Simulation summary

r2SCAN+rVV10 gives tetrakis(tert-butoxo)hafnium adsorbed on a full inhibitor layer of butanethiol (bound by BuSH → C4H9* + S* + ½ H2; 2.7 per nm²), less one molecule per cell, on clean W(110) (1.48 nm² cell) (remark: not checked against measurements) a molecular adsorption energy (negative if bound) of -1.25 eV.
HSE06-D3(BJ)//r2SCAN+rVV10 gives tricarbonyl(trimethylenemethane)ruthenium adsorbed on a full inhibitor layer of (dimethylamino)trimethylsilane (bound by SiMe3(NMe2) + H* → SiC3H9* + C2H7N; 2.8 per nm²), less one molecule per cell, on amorphous SiO<sub>2</sub> with 4.1 OH/nm² (1.45 nm² cell) (remark: not checked against measurements; one patch of a glass that a learned potential made; the slab has a lower form) a molecular adsorption energy (negative if bound) of -0.64 eV.